Calculated properties

Lu5Sc3C6 [P1] by r²SCAN+SOC (remark: doubtful: it includes the strain energy of another functional's geometry) -> excess enthalpy over a mechanical mixture of I-43d Sc4C3 and I-43d Lu4C3 9.696 meV atom⁻¹